r2SCAN+rVV10 gives rhombohedral Sb(0001) deposited on monoclinic NdCuS2(001) (remark: this method failed a lab check: work of separation) a work of separation W_sep of 0.409 J m⁻². r2SCAN+rVV10 gives rutile-type RuO2(110) deposited on face-centered cubic Pt(100) a work of separation W_sep of 2.08 J m⁻², a shortest interatomic distance across the interface of 1.92 angstrom and a contact potential difference Φ(RuO2) − Φ(Pt) of -0.345 eV. r2SCAN+rVV10 predicts that cubic CuI(100) deposited on cubic PbTiO3(100) has a work of separation W_sep of 0.487 J m⁻², a shortest interatomic distance across the interface of 1.90 angstrom and an interface dipole barrier of 1.89 eV. r2SCAN+rVV10 predicts that rhombohedral InSe(0001) deposited on rhombohedral AlF3(01-12) has a work of separation W_sep of 0.188 J m⁻², a shortest interatomic distance across the interface of 2.97 angstrom and an interface dipole barrier of -0.159 eV. r2SCAN+rVV10 gives Fm-3m BaS(100) on R-3m TlSbTe2(10-14) a work of separation W_sep of 0.607 J m⁻², a shortest interatomic distance across the interface of 3.07 angstrom and an interface dipole barrier of -1.38 eV. r2SCAN+rVV10 predicts that cubic KCl(100) deposited on cubic BeS(110), coincidence cell 2 has a work of separation W_sep of 0.237 J m⁻², a shortest interatomic distance across the interface of 2.06 angstrom and an interface dipole barrier of -1.19 eV. r2SCAN+rVV10 predicts that cubic CaO(100) deposited on orthorhombic ScAlN2(010) [wurtzite (10-10)] has a work of separation W_sep of 1.35 J m⁻², a shortest interatomic distance across the interface of 2.19 angstrom and an interface dipole barrier of -0.929 eV. r2SCAN+rVV10 predicts that Pnma PbCl2(001) on Pnma BaSi2O5(100) has a work of separation W_sep of 0.652 J m⁻², a shortest interatomic distance across the interface of 2.47 angstrom and an interface dipole barrier of 1.30 eV. r2SCAN+rVV10 predicts that tetragonal MgF2(100) deposited on orthorhombic GeF2(011) has a work of separation W_sep of 0.530 J m⁻², a shortest interatomic distance across the interface of 1.97 angstrom and an interface dipole barrier of -0.0410 eV. r2SCAN+rVV10 gives Fm-3m PbF2(110) on F-43m GaAs(110) a work of separation W_sep of 0.854 J m⁻², a shortest interatomic distance across the interface of 1.91 angstrom and an interface dipole barrier of -1.43 eV. r2SCAN+rVV10 predicts that R-3m Sb2Te3(0001) on I-42d CaGeN2(110) has a work of separation W_sep of 0.395 J m⁻², a shortest interatomic distance across the interface of 3.16 angstrom and an interface dipole barrier of 0.330 eV. r2SCAN+rVV10 predicts that Cmcm Pd3S(001) on F-43m BeS(110) (remark: this method failed a lab check: work of separation) has a work of separation W_sep of 0.841 J m⁻². r2SCAN+rVV10 predicts that B2 SmRh(110) deposited on cubic BAs(110) (remark: this method failed a lab check: work of separation) has a work of separation W_sep of 2.37 J m⁻². r2SCAN+rVV10 gives Pnma CaZrO3(010) on Amm2 BaTiO3(100) a work of separation W_sep of 2.94 J m⁻², a shortest interatomic distance across the interface of 1.91 angstrom and an interface dipole barrier of -2.09 eV. r2SCAN+rVV10 gives Pnma PtGe(001) on Fm-3m NaCl(100) (remark: this method failed a lab check: work of separation) a work of separation W_sep of 0.247 J m⁻². r2SCAN+rVV10 gives Pm-3m SrTiO3(100) on Pa-3 MgSe2(100) a work of separation W_sep of 0.688 J m⁻², a shortest interatomic distance across the interface of 1.92 angstrom and an interface dipole barrier of -0.561 eV. r2SCAN+rVV10 predicts that cubic Ca(100) deposited on cubic AuZn(100), coincidence cell 4 has a work of separation W_sep of 2.76 J m⁻², a shortest interatomic distance across the interface of 2.83 angstrom and a contact potential difference Φ(Ca) − Φ(AuZn) of -2.17 eV. r2SCAN+rVV10 gives orthorhombic SiS2(010) deposited on cubic RbF(100) a work of separation W_sep of 0.161 J m⁻², a shortest interatomic distance across the interface of 3.61 angstrom and an interface dipole barrier of 0.402 eV. r2SCAN+rVV10 gives cubic ScSb(100) deposited on hexagonal InGaO3(11-20) (remark: this method failed a lab check: work of separation) a work of separation W_sep of 2.05 J m⁻². r2SCAN+rVV10 gives rhombohedral Sr3P2O8(01-12) deposited on orthorhombic CaTiO3(100) a work of separation W_sep of 1.30 J m⁻², a shortest interatomic distance across the interface of 2.32 angstrom and an interface dipole barrier of -0.344 eV. r2SCAN+rVV10 gives tetragonal LaOCl(001) deposited on rhombohedral KErS2(10-14) a work of separation W_sep of 0.653 J m⁻², a shortest interatomic distance across the interface of 2.72 angstrom and an interface dipole barrier of 0.804 eV. r2SCAN+rVV10 predicts that Fm-3m LiCl(100) on 4H SiC(11-20) has a work of separation W_sep of 1.10 J m⁻², a shortest interatomic distance across the interface of 2.09 angstrom and an interface dipole barrier of -2.04 eV. r2SCAN+rVV10 gives body-centered cubic Nb(110) deposited on hexagonal Co(0001) a work of separation W_sep of 4.62 J m⁻², a shortest interatomic distance across the interface of 2.45 angstrom and a contact potential difference Φ(Nb) − Φ(Co) of -0.468 eV. r2SCAN+rVV10 predicts that cubic Na2Se(111) deposited on monoclinic As2Se3(010) has a work of separation W_sep of 0.350 J m⁻², a shortest interatomic distance across the interface of 2.90 angstrom and an interface dipole barrier of -0.782 eV.